Simulation summary

DD-PBE0 on HSE06 geometries gives Al on the La site adjacent to F on the O site in hexagonal La2O3 (P-3m1) (charge 0, spin 1/2, on the O site with 6 La at a mean 2.73 Å, about C1 symmetry, nucleus: La with 7 O at 2.33 to 2.74 Å, 3.86 Å from the atom with the most spin) (remark: the cell is far too small for this state) a N↑ − N↓ in the atom's Voronoi cell of 0.005 electrons.
hybrid DFT (HSE06) predicts that N_O near the a-HfO2/a-InGa3Zn2O8 interface (1.9 Å into the amorphous HfO2 from interface 1, at a site bonded to 3 Hf + 1 Zn) (remark: one site in one model) has a spin-only total magnetic moment of the supercell, charge state +3 of 0.00 Bohr magnetons, a length of the shortest bond formed by the N atom, with O, charge state +3 of 1.389 Å and a partial charge of the nitrogen atom from intrinsic atomic orbitals, charge state +3 of -0.14 e.